Ca4MgSe5 (space group No. 166), neutral antisite Mg on the Ca sublattice (site 2 of 2), 30-atom supercell, elemental reference states | PBEsol | E_form: 1.73 eV
Au2LiPO4 (space group No. 82) | r²SCAN | E_f: -1.35 eV/atom